Computed values

1. VNbO4 (I-4m2), (100) surface, 5.8 Å film: DFT-PBE workfunction 3.91 eV
2. ZrTiCu2 (P4/mmm), (110) surface, 4.4 Å film: DFT-PBE workfunction 3.80 eV